DFT results

We ran r²SCAN+SOC on a neutral gallium interstitial (Ga_i) in Ba2GaSi3 (Fmmm) (24-atom supercell, elemental reference states) and found that its formation enthalpy is 3.71 eV. When IrCo(001) surface (I41/amd) (slab thickness = 7.4 Å) is calculated with HSE06 (remark: doubtful), the workfunction is 5.01 eV. When Co2ZnAl3 (P4/mmm) is calculated with HSEsol, the magnetization M is 0.22 μB/atom. We ran PBEsol on a (100) slab of Pd8Au3 (approximately 8 Å thick, {510} in cubic notation, with platinum replacing the outermost palladium) and found that its N(E) within ~0.2 eV of E_F is 1.552 states/eV per atom. When SrMg5Zn2 (Immm) is calculated with r2SCAN, the lattice parameter along the a axis is 4.107 Å, the unit-cell edge length b is 8.428 Å and the c-axis length is 10.93 Å. We ran optPBE-vdW on InGa3Al2N6(100) surface (C2) (slab thickness = 14.4 Å) and found that its conduction band minimum below the vacuum level is 4.35 eV. We ran HSE06 on a neutral Zn-on-Pd antisite in Mg3PtPd2Zn3 (P-62m) (27-atom cell) and found that its N(E) within ~0.4 eV of E_F is 0.291 states/eV per atom. When Cu2HgSnS4 (Pmn21) is calculated with SevenNet-0 (machine-learned potential), the E_f is -0.30 eV/atom. When MgCd3Te4 (Cm) is calculated with r2SCAN, the calculated largest E_g near the Fermi energy is 1.576 eV and the calculated HOMO-LUMO energy gap ΔE_HL is 1.576 eV. We ran r2SCAN on Rb2NiBr5(100) surface (I4mm) (slab thickness = 18.6 Å) and found that its conduction band minimum below the vacuum level is 5.85 eV. We ran SevenNet-l3i5 (machine-learned potential) on SrPb3Zr4Se12 (Pm) (remark: doubtful: the cell and its end members may not have kept one structure) and found that its mixing enthalpy with respect to Pnma SrZrSe3 and Pnma PbZrSe3 is 11.33 meV/atom. We ran PBEsol on Zn substituting for In in Ti2NbIn (Fm-3m) (1 in 8) and found that its N(E) within ~0.4 eV of E_F is 0.999 states/eV per atom. We ran vdW-DF2 on ZrTi3Au4In8 (I4/mmm) (remark: doubtful: it includes the strain energy of another functional's geometry) and found that its E_f is 0.05 eV/atom. When a neutral P-on-Te antisite (site 2 of 2) in Y4SnPTe2 (P2/m) (32-atom cell, from the pure elements) is calculated with HSE06 (remark: doubtful: it includes the strain energy of another functional's geometry), the formation enthalpy is -0.14 eV. We ran PBEsol on Ga substituting for Sn (9-fold site) in Ca3Ni2Sn4 (C2/m) (1 in 16) and found that its N(E) within ~0.4 eV of E_F is 0.524 states/eV per atom. When a neutral Bi vacancy (5-fold site) in a sheet of Bi2Te3 (30-atom cell) is calculated with HSE06, the calculated largest E_g near the Fermi energy is 1.013 eV, the calculated HOMO-LUMO energy gap ΔE_HL is 1.013 eV, the total magnetization of the cell is 1 Bohr magnetons and the largest local spin magnetic moment μ_spin is 0.381 Bohr magnetons. When chlorine on the sulfur site (Cl_S) (next to 3 Cd and 1 Mg) in MgCdSSe (Pm) (1 in every 8 substituted) is calculated with HSE06, the calculated largest E_g near the Fermi energy is 2.312 eV and the calculated HOMO-LUMO energy gap ΔE_HL is 0.000 eV. When Ta3MoC4 (Pm-3m) is calculated with PBEsol (remark: doubtful), the mixing enthalpy with respect to Fm-3m TaC and Fm-3m MoC is -2.494 meV/atom. When Sr3GaO (Pm-3m) is calculated with MACE-MPA-0 (machine-learned potential), the isotropic aggregate V_P is 4.100 km/s, the shear sound speed (polycrystalline) is 2.483 km/s and the θ_D from the mean sound velocity is 272.2 K. We ran r²SCAN+SOC on YZrGe(100) surface (P4/nmm) (slab thickness = 8.3 Å) (remark: doubtful: it includes the strain energy of another functional's geometry) and found that its specific surface energy is 1.56 J m-2. We ran LDA on a neutral Cu vacancy (site 2 of 3) in NiCu3 (C2/m) (32-atom cell) (remark: doubtful: the average over energy may be far from the value at the Fermi level itself, and can even change the other way) and found that its N(E) within ~0.4 eV of E_F is 0.583 states/eV per atom. When Bi2Sb2STe5 (Cm) is calculated with rev-vdW-DF2, the E_f is -0.21 eV/atom. We ran HSE06 on barium on the potassium site (Ba_K) in KIBr6 (C2/m) (1 in every 4 substituted) (remark: doubtful: the run may have ended in a false, metastable or unconverged electronic or spin state) and found that its substitution energy E_sub is -1.81 eV. When Ge6TeSe5(010) surface (Cm) (slab thickness = 11.9 Å) is calculated with r2SCAN, the average nearest-neighbour interatomic distance is 2.528 Å, the distance between the top and bottom atomic planes of the slab is 9.843 Å and the minimum distance between any two atoms is 2.432 Å.